{"compound": "InGeSe", "space_group": "R-3m", "method": "perturbation theory (r²SCAN)", "electronic permittivity, as AMSET was given it": 9.5}